the bond scission of adsorbed NH2NH that gives NHNH* and H* on rhodium (100) was studied in harmonic transition-state theory on r2SCAN+rVV10//rev-vdW-DF2 (remark: the same calculation in rev-vdW-DF2 missed its lab check on barriers), where its log10 of the forward rate constant in s⁻¹ (200 °C) equals 8.0, its log10 of the forward rate constant in s⁻¹ (300 °C) equals 8.9, its log10 of the forward rate constant in s⁻¹ (400 °C) equals 9.5 and its log10 of the backward rate constant in s⁻¹ (300 °C, per site at unit coverages) equals 0.2.
Within harmonic transition-state theory on r2SCAN+rVV10//rev-vdW-DF2, the reaction CCCC(CF)O* → CCCC(C)O* + F* on Al/Cu-terminated η2-CuAl(001) (axes b < c < a) (remark: the same calculation in rev-vdW-DF2 missed its lab check on barriers; the surface itself rearranges) is found to have a log10 of the forward rate constant in s⁻¹ (200 °C) of 12.3, a log10 of the forward rate constant in s⁻¹ (300 °C) of 12.5, a log10 of the forward rate constant in s⁻¹ (400 °C) of 12.7 and a log10 of the backward rate constant in s⁻¹ (300 °C, per site at unit coverages) of -8.1.
the reaction AlCpI* → AlI* + (Cp)* on Al-terminated Ni2Al3(10-11) was studied in harmonic transition-state theory on rev-vdW-DF2 (remark: this method missed its lab check on barriers; the barrier may be far too high, as the top wasn't joined to the reactant; no saddle, as the path falls straight to the products), where its log10 of the forward rate constant in s⁻¹ (200 °C) equals 9.6, its log10 of the forward rate constant in s⁻¹ (300 °C) equals 10.2, its log10 of the forward rate constant in s⁻¹ (400 °C) equals 10.7 and its log10 of the backward rate constant in s⁻¹ (300 °C, per site at unit coverages) equals 5.8.
the reaction COOH* → CO2* + H* on Al-terminated D023-ZrAl3(110) was studied in harmonic transition-state theory on optB88-vdW//rev-vdW-DF2 (remark: the same calculation in rev-vdW-DF2 missed its lab check on barriers), where its log10 of the forward rate constant in s⁻¹ (200 °C) equals 1.6, its log10 of the forward rate constant in s⁻¹ (300 °C) equals 3.6, its log10 of the forward rate constant in s⁻¹ (400 °C) equals 5.0 and its log10 of the backward rate constant in s⁻¹ (300 °C, per site at unit coverages) equals 1.1.
Within harmonic transition-state theory on r2SCAN+rVV10//rev-vdW-DF2, the reaction CH3C(CH2)O* → CH3C(CH)O* + H* on Pt(111) (remark: the same calculation in rev-vdW-DF2 missed its lab check on barriers) is found to have a log10 of the forward rate constant in s⁻¹ (200 °C) of 8.6, a log10 of the forward rate constant in s⁻¹ (300 °C) of 9.4, a log10 of the forward rate constant in s⁻¹ (400 °C) of 10.0 and a log10 of the backward rate constant in s⁻¹ (300 °C, per site at unit coverages) of 6.0.
the decomposition of surface-bound SiCl4 to surface-bound SiCl3 and Cl on Si-terminated MnP-type RhSi(011) (b < a < c) bearing a Rh precoverage of 20.2 per nm² (supercell area of 1.58 nm²) was studied in harmonic transition-state theory on RPBE//rev-vdW-DF2 (remark: the saddle is mainly another motion than the bond's breaking; may be too fast, as any rise to the separated fragments isn't counted; the reactant is unbound in this method, so this means little), where its log10 of the forward rate constant in s⁻¹ (200 °C) equals 8.5, its log10 of the forward rate constant in s⁻¹ (300 °C) equals 9.2 and its log10 of the forward rate constant in s⁻¹ (400 °C) equals 9.7.
Within harmonic transition-state theory on r2SCAN+rVV10//rev-vdW-DF2, the reaction Al(C2H5)3* → Al(C2H5)2* + C2H5* on Al-terminated θ-CuAl2(001) precovered with 6.2 I per nm² (1.46 nm² cell) (remark: the same calculation in rev-vdW-DF2 missed its lab check on clean surfaces' barriers; may be too fast, as any rise to the separated fragments isn't counted) is found to have a log10 of the forward rate constant in s⁻¹ (200 °C) of -1.1, a log10 of the forward rate constant in s⁻¹ (300 °C) of 1.0, a log10 of the forward rate constant in s⁻¹ (400 °C) of 2.4 and a log10 of the reaction probability per collision from the gas (300 °C, if the layer doesn't block it) of -11.1.
the reaction Ir(CH2CHCHCH2)(Cp)* → Ir(CH2CHCHCH2)* + (Cp)* on Ir(211) precovered with 1.6 (Cp) per nm² (supercell area of 1.82 nm²) was studied in harmonic transition-state theory on RPBE//rev-vdW-DF2 (remark: the barrier may be too high, as the path starts above the reactants' lowest state; DFT didn't follow the whole path; may be too fast, as any rise to the separated fragments isn't counted), where its log10 of the forward rate constant in s⁻¹ (200 °C) equals -14.0, its log10 of the forward rate constant in s⁻¹ (300 °C) equals -9.5, its log10 of the forward rate constant in s⁻¹ (400 °C) equals -6.3 and its log10 of the reaction probability per collision from the gas (300 °C, if the layer doesn't block it) equals -15.0.
Within harmonic transition-state theory on rev-vdW-DF2, Rh(CH2CHCH2)(CH2CHCH)* → Rh(CH2CHCH2)* + CH2CHCH* on the Al/Rh-terminated RhAl(110) surface with 11.9 preadsorbed Al atoms/nm² (supercell area of 1.01 nm²) (remark: this method missed its lab check on clean surfaces' barriers; DFT didn't follow the whole path) is found to have a log10 of the forward rate constant in s⁻¹ (200 °C) of 10.2, a log10 of the forward rate constant in s⁻¹ (300 °C) of 10.7, a log10 of the forward rate constant in s⁻¹ (400 °C) of 11.0 and a log10 of the backward rate constant in s⁻¹ (300 °C, per site at unit coverages) of -1.7.
Within harmonic transition-state theory on rev-vdW-DF2, the reaction Ta(NH2)I4* → Ta(NH2)I3* + I* on N-terminated ε-TaN(10-11) (remark: this method missed its lab check on barriers) is found to have a log10 of the forward rate constant in s⁻¹ (200 °C) of 11.7, a log10 of the forward rate constant in s⁻¹ (300 °C) of 11.8, a log10 of the forward rate constant in s⁻¹ (400 °C) of 11.9 and a log10 of the backward rate constant in s⁻¹ (300 °C, per site at unit coverages) of 0.5.
the reaction RuCl2(CO)3* → RuCl2(CO)2* + CO* on Ru/Si-terminated CsCl-type RuSi(110) precovered with 3.1 N(CH3)2 per nm² (0.97 nm² cell) was studied in harmonic transition-state theory on optB88-vdW//rev-vdW-DF2 (remark: the same calculation in rev-vdW-DF2 missed its lab check on clean surfaces' barriers; the surface itself rearranges; the layer rearranges into a higher form than its reference, and a lower one may exist; may be too fast, as any rise to the separated fragments isn't counted; further bonds break past the saddle), where its log10 of the forward rate constant in s⁻¹ (200 °C) equals 7.1, its log10 of the forward rate constant in s⁻¹ (300 °C) equals 8.1, its log10 of the forward rate constant in s⁻¹ (400 °C) equals 8.7 and its log10 of the reaction probability per collision from the gas (300 °C, if the layer doesn't block it) equals 0.0.
the dissociation of adsorbed TaCl into adsorbed Ta and Cl on the Al-terminated Al3Ta(110) surface precovered with 2.9 I per nm² (supercell area of 1.4 nm²) was studied in harmonic transition-state theory on r2SCAN+rVV10//rev-vdW-DF2 (remark: the same calculation in rev-vdW-DF2 missed its lab check on clean surfaces' barriers; an adsorbed state may be short-lived), where its log10 of the forward rate constant in s⁻¹ (200 °C) equals 7.8, its log10 of the forward rate constant in s⁻¹ (300 °C) equals 8.6, its log10 of the forward rate constant in s⁻¹ (400 °C) equals 9.1 and its log10 of the backward rate constant in s⁻¹ (300 °C, per site at unit coverages) equals 10.4.
Within harmonic transition-state theory on rev-vdW-DF2, the reaction SiF2I* → SiFI* + F* on Mo/Si-terminated tetragonal MoSi2(110) (remark: this method missed its lab check on barriers) is found to have a log10 of the forward rate constant in s⁻¹ (200 °C) of 2.7, a log10 of the forward rate constant in s⁻¹ (300 °C) of 4.4, a log10 of the forward rate constant in s⁻¹ (400 °C) of 5.6 and a log10 of the backward rate constant in s⁻¹ (300 °C, per site at unit coverages) of 11.5.
Within harmonic transition-state theory on RPBE//rev-vdW-DF2, SiIN(C(CH3)(NCH(CH3)2))(CH(CH3)2)* → iPr-amd* + SiI* on the Co/Si-terminated CoSi2(110) surface (iPr-amd: N,N'-diisopropylacetamidinate) (remark: no saddle, as the path falls straight to the products) is found to have a log10 of the forward rate constant in s⁻¹ (200 °C) of 7.3, a log10 of the forward rate constant in s⁻¹ (300 °C) of 8.1, a log10 of the forward rate constant in s⁻¹ (400 °C) of 8.7 and a log10 of the backward rate constant in s⁻¹ (300 °C, per site at unit coverages) of -0.6.
MoOCl4(ads) → MoCl4(ads) + O(ads) on Mo(321) at a NH precoverage of 10.8 nm⁻² (supercell area of 1.11 nm²) was studied in harmonic transition-state theory on optB88-vdW//rev-vdW-DF2 (remark: the same calculation in rev-vdW-DF2 missed its lab check on clean surfaces' barriers; the layer rearranges into a higher form than its reference, and a lower one may exist; a pose with a barely broken bond is lower; an adsorbed state may be short-lived; only an estimate, as no saddle converged; may be too fast, as any rise to the separated fragments isn't counted), where its log10 of the forward rate constant in s⁻¹ (200 °C) equals 6.1, its log10 of the forward rate constant in s⁻¹ (300 °C) equals 7.3 and its log10 of the forward rate constant in s⁻¹ (400 °C) equals 8.1.
Within harmonic transition-state theory on optB88-vdW//rev-vdW-DF2, the elementary reaction Si3H8* → SiH3SiHSiH3* + H* on the Si-terminated (111) surface of C54-phase TiSi2 at a preadsorbed F coverage of 15.4 nm⁻² (supercell area of 1.36 nm²) (remark: the same calculation in rev-vdW-DF2 missed its lab check on clean surfaces' barriers; the surface itself rearranges; the layer rearranges into a lower form than its reference; an adsorbed state may be short-lived; it may split as it lands; the layer has a lower arrangement that the search missed; counts from the reactant's rearranged layer; the top may be too high, as its layer is in a higher form than the reactant's; may include a further rebuilding of the surface) is found to have a log10 of the forward rate constant in s⁻¹ (200 °C) of -12.1, a log10 of the forward rate constant in s⁻¹ (300 °C) of -7.9 and a log10 of the forward rate constant in s⁻¹ (400 °C) of -5.0.
the reaction CoCp(CO)2* → Co(cyclo[CCHCHCHCH])(CO)2* + H* on Co/Si-terminated CoSi(100) precovered with 20.5 Co per nm² (1.56 nm² cell) was studied in harmonic transition-state theory on r2SCAN+rVV10//rev-vdW-DF2 (remark: the same calculation in rev-vdW-DF2 missed its lab check on clean surfaces' barriers; the energy of spin polarization is rev-vdW-DF2's; a pose with a barely broken bond is lower; an adsorbate's ring lies on the surface, and has nearly left its metal; an adsorbed state may be short-lived; it may split as it lands; the slab's lower magnetic state isn't used; may be too fast, as any rise to the separated fragments isn't counted), where its log10 of the forward rate constant in s⁻¹ (200 °C) equals 9.7, its log10 of the forward rate constant in s⁻¹ (300 °C) equals 10.2 and its log10 of the forward rate constant in s⁻¹ (400 °C) equals 10.5.
the bond-breaking step that turns adsorbed CH3CCH into adsorbed CH3CC plus hydrogen adatom on Al/Ru-terminated RuAl(110) was studied in harmonic transition-state theory on RPBE//rev-vdW-DF2, where its log10 of the forward rate constant in s⁻¹ (200 °C) equals 6.2, its log10 of the forward rate constant in s⁻¹ (300 °C) equals 7.7, its log10 of the forward rate constant in s⁻¹ (400 °C) equals 8.8, its log10 of the backward rate constant in s⁻¹ (300 °C, per site at unit coverages) equals 9.2 and its log10 of the reaction probability per collision from the gas (300 °C) equals 0.0.
the reaction cyclo[C(CH3)(NCH3)N(CH3)Si]* → SiC(CH3)(NCH3)2* on Ni/Si-terminated NiSi(010) (axes b < a < c) was studied in harmonic transition-state theory on rev-vdW-DF2 (remark: this method missed its lab check on barriers; a bond is so stretched that an adsorbate may be little more than its pieces; the barrier may be far too high, as the path may not begin at the reactant's lowest pose), where its log10 of the forward rate constant in s⁻¹ (200 °C) equals 7.3, its log10 of the forward rate constant in s⁻¹ (300 °C) equals 8.2 and its log10 of the forward rate constant in s⁻¹ (400 °C) equals 8.9.
the reaction Ru(CH2CHCHCH2)(PhEt)* → Ru(CH2CHCHCH)(PhEt)* + H* on Ru(0001) precovered with 1.3 PhEt per nm² (1.59 nm² cell, PhEt: ethylbenzene) was studied in harmonic transition-state theory on rev-vdW-DF2 (remark: this method missed its lab check on clean surfaces' barriers; an adsorbate's ring lies on the surface, and has nearly left its metal; may be too fast, as any rise to the separated fragments isn't counted), where its log10 of the forward rate constant in s⁻¹ (200 °C) equals 10.6, its log10 of the forward rate constant in s⁻¹ (300 °C) equals 10.9 and its log10 of the forward rate constant in s⁻¹ (400 °C) equals 11.1.
Within harmonic transition-state theory on RPBE//rev-vdW-DF2, loss of one F atom from adsorbed AlF2I to the surface, forming AlFI* and F*, on Al-terminated NiAl(100) is found to have a log10 of the forward rate constant in s⁻¹ (200 °C) of 8.3, a log10 of the forward rate constant in s⁻¹ (300 °C) of 9.1, a log10 of the forward rate constant in s⁻¹ (400 °C) of 9.7, a log10 of the backward rate constant in s⁻¹ (300 °C, per site at unit coverages) of 8.6 and a log10 of the reaction probability per collision from the gas (300 °C) of 0.0.
the surface reaction SiH3Cl_ad → SiH2Cl_ad + H_ad on Si-terminated Mo3Si(110) in the presence of 5.9 coadsorbed I per nm² (supercell area of 1.35 nm²) was studied in harmonic transition-state theory on optB88-vdW//rev-vdW-DF2 (remark: the same calculation in rev-vdW-DF2 missed its lab check on clean surfaces' barriers; the layer rearranges into a higher form than its reference, and a lower one may exist; getting through the layer probably has a higher barrier), where its log10 of the forward rate constant in s⁻¹ (200 °C) equals 1.8, its log10 of the forward rate constant in s⁻¹ (300 °C) equals 3.4, its log10 of the forward rate constant in s⁻¹ (400 °C) equals 4.5, its log10 of the backward rate constant in s⁻¹ (300 °C, per site at unit coverages) equals 12.3 and its log10 of the reaction probability per collision from the gas (300 °C, if the layer doesn't block it) equals -9.0.
the reaction Mo((CH3)3CN)2(N(CH3)2)* → Mo((CH3)3CN)2* + N(CH3)2* on Si-terminated Mo5Si3(110) was studied in harmonic transition-state theory on r2SCAN+rVV10//rev-vdW-DF2 (remark: the same calculation in rev-vdW-DF2 missed its lab check on barriers), where its log10 of the forward rate constant in s⁻¹ (200 °C) equals 11.5, its log10 of the forward rate constant in s⁻¹ (300 °C) equals 11.9, its log10 of the forward rate constant in s⁻¹ (400 °C) equals 12.1 and its log10 of the backward rate constant in s⁻¹ (300 °C, per site at unit coverages) equals -1.8.
Within harmonic transition-state theory on r2SCAN+rVV10//rev-vdW-DF2, the surface reaction SiH2Cl2_ad → SiH2Cl_ad + Cl_ad on Si-terminated NiSi2(111) in the presence of 15.6 coadsorbed Ni per nm² (supercell area of 1.15 nm²) (remark: the same calculation in rev-vdW-DF2 missed its lab check on clean surfaces' barriers; an adsorbed state may be short-lived; it may split as it lands) is found to have a log10 of the forward rate constant in s⁻¹ (200 °C) of 10.7, a log10 of the forward rate constant in s⁻¹ (300 °C) of 11.0 and a log10 of the forward rate constant in s⁻¹ (400 °C) of 11.2.